First-principles data

Ca₃LiK₅Ge₆As₁₂ (P6̄2m, no. 189)
functional: HSE06
calculated band gap Eg: 0.29 eV

CaSi₂B₂O₈ (P1̄, no. 2)
functional: DD-RSH-CAM
calculated band gap Eg: 10.19 eV